Simulation summary

## Cu₅Co in P4/mmm, uniaxial [001] strain of +2.25%
r2SCAN meta-GGA results
strain averaged over the two transverse directions: -0.780 %

## ordered AgGaS₀.₅Se₁.₅ in C2, +1.6% biaxial strain parallel to (001)
SevenNet-0 (machine-learned potential) results
remark: without LO-TO splitting
highest Γ-point phonon frequency: 285 cm^-1

## scandium iodide in R3̄, +3% biaxial strain parallel to (0001)
PET-OMat-S+D3(BJ) (machine-learned potential) results
lowest zone-center optical phonon frequency (negative if imaginary): 41.12 cm^-1

## Sr2Cd3O5 in Cmmm
DFT (PBEsol) results
DOS near EF (about ±0.2 eV): 0.125 states/eV per atom

## GaAg₂BTeSe₃ in P1
r2SCAN meta-GGA results
isotropic aggregate VP: 3.562 km/s
transverse sound velocity vt of the polycrystalline aggregate: 1.765 km/s
ΘD (elastic): 206.9 K

## MgLi2SiSe4 in I-42m
r2SCAN meta-GGA results
remark: without LO-TO splitting
highest Γ-point phonon frequency: 446 cm^-1

## AuRb₃C₄N₄ in R3c
HSE06 hybrid DFT results
remark: doubtful: the cell isn't fully relaxed
lowest zone-center optical phonon frequency (negative if imaginary): 30.35 cm^-1

## ordered In₀.₈Al₀.₂Sb₀.₆P₀.₄ in Cm, +1% biaxial strain parallel to (001)
r2SCAN meta-GGA results
remark: without LO-TO splitting
highest Γ-point phonon frequency: 399 cm^-1

## L12 Ag₃Au in Pm3̄m
rev-vdW-DF2 results
remark: without LO-TO splitting
highest Γ-point phonon frequency: 165 cm^-1

## NiPtCuAl in Pmmm
SevenNet-l3i5 (machine-learned potential) results
lowest zone-center optical phonon frequency (negative if imaginary): 115.5 cm^-1

## WBaO₃ in Pm3̄m
r2SCAN-L results
atomic volume: 13.4 Å³/atom

## ordered NaGaSe₁.₅Te₀.₅ in C2, in the Ag₂Ga₂Se₃Te lattice
HSE06 hybrid DFT results
remark: without LO-TO splitting
highest Γ-point phonon frequency: 259 cm^-1

## dimolybdenum carbide in Pnnm
LDA+SOC results
DOS near EF (about ±0.2 eV): 0.579 states/eV per atom

## TiRh2Ge2 in I4/mmm, +3% biaxial strain in the (001) plane
HSE06 hybrid DFT results
atomic volume: 16.2 Å³/atom

## AlGa₂BP₄ in Amm2, uniaxial [010] strain of -1.5%
DFT (PBEsol) results
remark: doubtful
orientationally averaged electronic relative permittivity εr,∞: 10.51
directionally averaged long-wavelength refractive index: 3.241

## RhNb in P4/mmm, sheared by +1.2% between the [100] and [001] axes
vdW-DF-cx results
DOS near EF (about ±0.2 eV): 0.823 states/eV per atom
average Fermi velocity: 6.086 10⁵ m/s
E(ε) − E(0): 0.876 meV per atom
τ_shear: 1.475 GPa

## HfCoCu₂Se₄ in I4̄2m
DFT (PBEsol) results
ρ_calc: 6.541 g/cm^3
mean distance to the closest neighbouring atom: 2.382 Å
a-axis lattice constant: 5.588 Å
cell parameter along the c axis: 11.06 Å
mean bond length between the Hf site and its 4 nearest neighbours: 2.537 Å

## LaPtSi in I41md, -1% biaxial strain in the (001) plane
SCAN+rVV10 results
calculated E_gap: 0.00 eV
expt.: unstrained LaPtSi (tI12, I41md): band gap 0 eV (a metal, no gap)

## Pd₂LaCaAs₂ in P3̄m1
r2SCAN meta-GGA results
atomic volume: 21.9 Å³/atom

## SrFeRhP2 in I-4m2
DFT (PBEsol) results
formation enthalpy: -0.95 eV/atom

## H2HgNCl in Pmma, +0.5% uniaxial strain along [010]
rVV10 results
atomic volume: 15.4 Å³/atom

## Ti₃Si₄C₇ in R3m, +2% biaxial strain parallel to (101̄0)
DFT (PBEsol) results
remark: doubtful
orientationally averaged electronic relative permittivity εr,∞: 12.94
directionally averaged long-wavelength refractive index: 3.597

## VTi₂Si₃ in Amm2, under 8 GPa
r2SCAN+D3(BJ)-ATM results
atomic volume: 13.1 Å³/atom

## ordered Mg₀.₂₅Cd₀.₇₅Se₀.₇₅S₀.₂₅ in R3m
DFT-LDA results
hole eff. mass (directional harmonic avg.): 0.259 m₀
frequency of the highest optical mode at Γ in the computed cell: 328.2 cm^-1
energy of mixing ΔE_mix (reference states: MgCd₃S₄ and MgCd₃Se₄, both in space group P4̄3m): 4.084 meV per atom